First-principles data

Compound	Space group	Theory	Theoretical band gap [eV]
La2NSeF	P2_1/m	HSE06 hybrid DFT	2.85